DFT results

LiLa<sub>2</sub>FeO<sub>6</sub> (space group #148), neutral O<sub>i</sub>, 40-atom supercell
functional: vdW-DF2
remark: not the ground state
cell spin magnetic moment: 12 Bohr magnetons
largest on-site spin moment: 2.284 Bohr magnetons

zinc-blende ZnPo, neutral Zn<sub>i</sub>, 32-atom supercell
functional: GGA-PBEsol
remark: doubtful
cell spin magnetic moment: 0.249 Bohr magnetons
largest on-site spin moment: 0.064 Bohr magnetons

LaSF (lanthanum fluoride sulfide) (space group #194), neutral v<sub>S</sub>, 24-atom supercell
functional: GGA-PBEsol
cell spin magnetic moment: 0.074 Bohr magnetons
largest on-site spin moment: 0.004 Bohr magnetons

Y<sub>2</sub>ZnMnO<sub>6</sub> (space group #12), Sb<sub>Mn</sub>, 1 out of 4
functional: r2SCAN meta-GGA
cell spin magnetic moment: 10 Bohr magnetons
largest on-site spin moment: 3.399 Bohr magnetons

SrGeF6 (space group R-3), neutral Cu interstitial, 32-atom cell
functional: GGA-PBEsol
cell spin magnetic moment: 1 Bohr magnetons
largest on-site spin moment: 0.447 Bohr magnetons

Ba<sub>3</sub>Fe<sub>2</sub>O<sub>5</sub>Br<sub>2</sub> (space group #199), N<sub>O</sub> (4-fold site), 1 out of 10
functional: LDA+U
remark: not the ground state
cell spin magnetic moment: 19 Bohr magnetons
largest on-site spin moment: 4.252 Bohr magnetons

LaBiRu<sub>2</sub>O<sub>6</sub> (space group #44), neutral v<sub>O</sub> (site 3 of 3), 30-atom supercell
functional: HSE06 hybrid DFT
cell spin magnetic moment: 6 Bohr magnetons
largest on-site spin moment: 0.973 Bohr magnetons

HfZr<sub>4</sub>Co<sub>5</sub> (space group #123), Ti<sub>Zr</sub> (site 1 of 2), 1 out of 16
functional: GGA-PBEsol
remark: doubtful
cell spin magnetic moment: 11.83 Bohr magnetons
largest on-site spin moment: 0.779 Bohr magnetons

chalcopyrite zinc germanium arsenide, Cl<sub>As</sub>, 1 out of 16
functional: HSE06 hybrid DFT
remark: doubtful
cell spin magnetic moment: 0.250 Bohr magnetons
largest on-site spin moment: 0.034 Bohr magnetons

rock-salt lead(II) telluride, Pd<sub>Pb</sub>, 1 out of 16
functional: AM05
remark: doubtful
cell spin magnetic moment: 0.489 Bohr magnetons
largest on-site spin moment: 0.133 Bohr magnetons

Li<sub>2</sub>MgTiO<sub>4</sub> (space group #119), neutral Li<sub>i</sub>, 40-atom supercell
functional: r²SCAN+D3(BJ)
remark: doubtful
cell spin magnetic moment: 0.111 Bohr magnetons
largest on-site spin moment: 0.022 Bohr magnetons

rutile (titania), Cr<sub>Ti</sub>, 1 out of 8
functional: r²SCAN+rVV10
cell spin magnetic moment: 2 Bohr magnetons
largest on-site spin moment: 1.698 Bohr magnetons

Zn<sub>2</sub>NBr (space group #33), C<sub>N</sub>, 1 out of 8
functional: GGA-PBEsol
cell spin magnetic moment: 1 Bohr magnetons
largest on-site spin moment: 0.383 Bohr magnetons

Sn<sub>3</sub>PtS<sub>7</sub>Se (space group #8), N<sub>S</sub> (site 4 of 5), 1 out of 14
functional: r2SCAN meta-GGA
cell spin magnetic moment: 1 Bohr magnetons
largest on-site spin moment: 0.706 Bohr magnetons

AlNbO<sub>4</sub> (aluminium niobate) (space group #109), Cd<sub>Al</sub>, 1 out of 6
functional: r2SCAN meta-GGA
cell spin magnetic moment: 1 Bohr magnetons
largest on-site spin moment: 0.710 Bohr magnetons

ScIn2Ga3N6 (space group P3m1), Pb substituting for Ga (site 2 of 3), 16.7% Pb
functional: DSH
remark: doubtful
cell spin magnetic moment: 0.500 Bohr magnetons
largest on-site spin moment: 0.186 Bohr magnetons

CuC2N3 (space group Cmcm), Ge substituting for N (next to 1 C), 1 in 24
functional: BLYP+D3(BJ)
cell spin magnetic moment: 1 Bohr magnetons
largest on-site spin moment: 0.309 Bohr magnetons

YInGeS4 (space group P21), Br substituting for S (site 1 of 4), 1 in 16
functional: DFT-LDA
cell spin magnetic moment: 0.974 Bohr magnetons
largest on-site spin moment: 0.147 Bohr magnetons

Ba<sub>4</sub>SeTe<sub>3</sub> (space group #47), neutral v<sub>Ba</sub> (site 1 of 3), 32-atom supercell
functional: r2SCAN meta-GGA
remark: doubtful: the moment doesn't fit the electron count, so bands are partly filled on this k-mesh
cell spin magnetic moment: 1 Bohr magnetons
largest on-site spin moment: 0.281 Bohr magnetons

Ga<sub>7</sub>As<sub>3</sub>Sb<sub>4</sub> (space group #8), neutral Sb<sub>Ga</sub> (site 4 of 7), 42-atom supercell
functional: r2SCAN meta-GGA
remark: doubtful
cell spin magnetic moment: 0.143 Bohr magnetons
largest on-site spin moment: 0.027 Bohr magnetons

KAsS<sub>3</sub> (space group #4), neutral S<sub>As</sub>, 30-atom supercell
functional: r²SCAN+D3(BJ)-ATM
cell spin magnetic moment: 1 Bohr magnetons
largest on-site spin moment: 0.240 Bohr magnetons

KNaLaTaO5 (space group P4/nmm), Mo substituting for Ta, 1 in 4
functional: LDA+U
cell spin magnetic moment: 1.001 Bohr magnetons
largest on-site spin moment: 0.873 Bohr magnetons

Mg2C3 (space group Pnnm), Na substituting for Mg, 1 in 16
functional: r2SCAN meta-GGA
remark: doubtful: the moment doesn't fit the electron count, so bands are partly filled on this k-mesh
cell spin magnetic moment: 0.778 Bohr magnetons
largest on-site spin moment: 0.049 Bohr magnetons

NbGa5Se9 (space group P1), far pair
functional: WC
cell spin magnetic moment: 4 Bohr magnetons
largest on-site spin moment: 1.157 Bohr magnetons